compound	space group	system	functional	remark	γ_surf [J/m2]
Mg1 Sc4 Y1	P4/mmm	(110) face, 9.4 Å film	HSE03	doubtful: it includes the strain energy of another functional's geometry	1.05